Calculated properties

## MoOF4 (P4/n), window: 700 1400
HSE06+D3 results
dominant Raman peak position (HSE06, 700–1400 cm⁻¹ window): 1031 cm⁻¹
HSE06 differential Raman cross section per unit volume of the most intense peak between 700 and 1400 cm⁻¹: 193.6 10⁻⁹ per cm and steradian
HSE06-calculated total Raman efficiency S_tot in the 700–1400 cm⁻¹ window without LO lines: 247.8 10⁻⁹ per cm and steradian
HSE06 peak area of the strongest Raman mode in the 700–1400 cm⁻¹ region, normalized to the area of the entire spectrum: 52 %
frequency of the highest optical mode at Γ calculated with the HSE06 hybrid functional, neglecting LO–TO splitting: 1036 cm⁻¹